First-principles data

When orthorhombic dicalcium silicate (No. 74) is calculated with r2SCAN meta-GGA, the highest principal lattice thermal conductivity (LTC) at 300 K from an r2SCAN phonon BTE calculation is 7.83 W/(m K). We ran r2SCAN meta-GGA on ilmenite-type sodium niobate (No. 148) and found that its highest principal lattice thermal conductivity (LTC) at 300 K from an r2SCAN phonon BTE calculation is 6.12 W/(m K). We ran r2SCAN meta-GGA on periclase (magnesium oxide) and found that its highest principal lattice thermal conductivity (LTC) at 300 K from an r2SCAN phonon BTE calculation is 58.11 W/(m K). We ran r2SCAN+rVV10 on CuZn2AlSe4 (I-42m) and found that its highest principal lattice thermal conductivity (LTC) at 300 K from an r2SCAN phonon BTE calculation is 9.79 W/(m K). When orthorhombic Cd$_2$ZnS$_3$ (No. 36) (temperature: 300) is calculated with r2SCAN meta-GGA, the highest principal lattice thermal conductivity (LTC) at 300 K from an r2SCAN phonon BTE calculation is 9.33 W/(m K), the κ$_L$ (avg., isotopically pure, 300 K, r2SCAN-BTE) is 9.13 W/(m K), the four-phonon (4ph) share of scattering among the phonons responsible for heat transport at 300 K from the Peierls–Boltzmann equation in r2SCAN is 22.3 %, the thermal-conductivity-weighted median phonon mean free path at 300 K from r2SCAN BTE calculations is 174.3 nm, the κ$_L$ along a at 300 K (BTE, r2SCAN) is 8.17 W/(m K) and the b-axis κ$_l$ at T = 300 K obtained by solving the BTE with the r²SCAN functional is 8.95 W/(m K). We ran r2SCAN meta-GGA on Zn3MoN4 (Pmn21) and found that its highest principal lattice thermal conductivity (LTC) at 300 K from an r2SCAN phonon BTE calculation is 35.16 W/(m K). When PtGeTe (P213) is calculated with r2SCAN+rVV10, the highest principal lattice thermal conductivity (LTC) at 300 K from an r2SCAN phonon BTE calculation is 16.50 W/(m K). When monoclinic CuBSeS (No. 9) is calculated with r2SCAN meta-GGA, the highest principal lattice thermal conductivity (LTC) at 300 K from an r2SCAN phonon BTE calculation is 8.96 W/(m K). When tetragonal Al$_4$Sb$_3$As (No. 121) (temperature: 300) is calculated with r2SCAN meta-GGA, the highest principal lattice thermal conductivity (LTC) at 300 K from an r2SCAN phonon BTE calculation is 42.66 W/(m K), the κ$_L$ (avg., isotopically pure, 300 K, r2SCAN-BTE) is 42.39 W/(m K), the four-phonon (4ph) share of scattering among the phonons responsible for heat transport at 300 K from the Peierls–Boltzmann equation in r2SCAN is 17.0 %, the thermal-conductivity-weighted median phonon mean free path at 300 K from r2SCAN BTE calculations is 345.7 nm, the κ$_L$ along a at 300 K (BTE, r2SCAN) is 42.66 W/(m K) and the b-axis κ$_l$ at T = 300 K obtained by solving the BTE with the r²SCAN functional is 42.66 W/(m K). We ran r2SCAN meta-GGA on Lu4Zr3O12 (P-1) and found that its highest principal lattice thermal conductivity (LTC) at 300 K from an r2SCAN phonon BTE calculation is 5.63 W/(m K). We ran r2SCAN meta-GGA on pyrite-type MgSe2 (Pa-3) and found that its highest principal lattice thermal conductivity (LTC) at 300 K from an r2SCAN phonon BTE calculation is 6.41 W/(m K). When tetragonal Sr$_3$Ga$_2$O$_6$ (No. 139) is calculated with r2SCAN meta-GGA, the highest principal lattice thermal conductivity (LTC) at 300 K from an r2SCAN phonon BTE calculation is 6.20 W/(m K). When chalcopyrite copper aluminum diselenide (temperature: 300) is calculated with r2SCAN meta-GGA, the highest principal lattice thermal conductivity (LTC) at 300 K from an r2SCAN phonon BTE calculation is 6.12 W/(m K), the κ$_L$ (avg., isotopically pure, 300 K, r2SCAN-BTE) is 5.78 W/(m K), the four-phonon (4ph) share of scattering among the phonons responsible for heat transport at 300 K from the Peierls–Boltzmann equation in r2SCAN is 14.4 %, the thermal-conductivity-weighted median phonon mean free path at 300 K from r2SCAN BTE calculations is 151.2 nm, the κ$_L$ along a at 300 K (BTE, r2SCAN) is 5.54 W/(m K) and the b-axis κ$_l$ at T = 300 K obtained by solving the BTE with the r²SCAN functional is 5.54 W/(m K). When Ag2MgGeTe4 (I-42m) is calculated with r2SCAN meta-GGA, the highest principal lattice thermal conductivity (LTC) at 300 K from an r2SCAN phonon BTE calculation is 1.23 W/(m K) and the r2SCAN isotope effect P = (κ$_{pure}$ − κ$_{nat}$)/κ$_{nat}$ on the lattice thermal conductivity at 300 K is 1.0 %. When cubic beryllium carbide (No. 225) is calculated with r2SCAN+rVV10, the highest principal lattice thermal conductivity (LTC) at 300 K from an r2SCAN phonon BTE calculation is 110.95 W/(m K). We ran r2SCAN meta-GGA on monoclinic MgTiN$_2$ (No. 13) (temperature: 300) and found that its highest principal lattice thermal conductivity (LTC) at 300 K from an r2SCAN phonon BTE calculation is 6.94 W/(m K), its κ$_L$ (avg., isotopically pure, 300 K, r2SCAN-BTE) is 5.65 W/(m K), its four-phonon (4ph) share of scattering among the phonons responsible for heat transport at 300 K from the Peierls–Boltzmann equation in r2SCAN is 24.8 %, its thermal-conductivity-weighted median phonon mean free path at 300 K from r2SCAN BTE calculations is 3.0 nm, its κ$_L$ along a at 300 K (BTE, r2SCAN) is 4.35 W/(m K) and its b-axis κ$_l$ at T = 300 K obtained by solving the BTE with the r²SCAN functional is 5.89 W/(m K). We ran r2SCAN+rVV10 on tetragonal LiAlSnSe$_4$ (No. 82) and found that its highest principal lattice thermal conductivity (LTC) at 300 K from an r2SCAN phonon BTE calculation is 6.27 W/(m K). We ran r2SCAN meta-GGA on trigonal CaZn$_7$O$_8$ (No. 156) and found that its highest principal lattice thermal conductivity (LTC) at 300 K from an r2SCAN phonon BTE calculation is 13.66 W/(m K). When monoclinic Zn$_3$Ta$_2$O$_8$ (No. 15) (temperature: 300, grain: 1) is calculated with r2SCAN meta-GGA, the highest principal lattice thermal conductivity (LTC) at 300 K from an r2SCAN phonon BTE calculation is 6.41 W/(m K), the κ$_L$ (avg., isotopically pure, 300 K, r2SCAN-BTE) is 5.61 W/(m K), the four-phonon (4ph) share of scattering among the phonons responsible for heat transport at 300 K from the Peierls–Boltzmann equation in r2SCAN is 7.2 %, the thermal-conductivity-weighted median phonon mean free path at 300 K from r2SCAN BTE calculations is 96.9 nm, the κ$_L$ along a at 300 K (BTE, r2SCAN) is 6.28 W/(m K) and the b-axis κ$_l$ at T = 300 K obtained by solving the BTE with the r²SCAN functional is 5.35 W/(m K). We ran r2SCAN+rVV10 on rhombohedral Sr$_{14}$Sn$_3$As$_{12}$ (No. 146) and found that its highest principal lattice thermal conductivity (LTC) at 300 K from an r2SCAN phonon BTE calculation is 1.02 W/(m K). When rhombohedral Y$_3$ScO$_6$ (No. 146) (temperature: 300) is calculated with r2SCAN+rVV10, the highest principal lattice thermal conductivity (LTC) at 300 K from an r2SCAN phonon BTE calculation is 9.97 W/(m K), the κ$_L$ (avg., isotopically pure, 300 K, r2SCAN-BTE) is 9.57 W/(m K), the four-phonon (4ph) share of scattering among the phonons responsible for heat transport at 300 K from the Peierls–Boltzmann equation in r2SCAN is 3.0 %, the thermal-conductivity-weighted median phonon mean free path at 300 K from r2SCAN BTE calculations is 83.6 nm, the κ$_L$ along a at 300 K (BTE, r2SCAN) is 9.97 W/(m K) and the b-axis κ$_l$ at T = 300 K obtained by solving the BTE with the r²SCAN functional is 9.97 W/(m K). When In2Te2S (Cc) is calculated with r2SCAN+rVV10, the highest principal lattice thermal conductivity (LTC) at 300 K from an r2SCAN phonon BTE calculation is 2.82 W/(m K). When monoclinic Cu$_2$GaAlSe$_2$S$_2$ (No. 5) is calculated with r2SCAN meta-GGA, the highest principal lattice thermal conductivity (LTC) at 300 K from an r2SCAN phonon BTE calculation is 6.95 W/(m K). We ran r2SCAN meta-GGA on hexagonal Ba$_3$Ir(CN)$_3$ (No. 176) and found that its highest principal lattice thermal conductivity (LTC) at 300 K from an r2SCAN phonon BTE calculation is 2.86 W/(m K).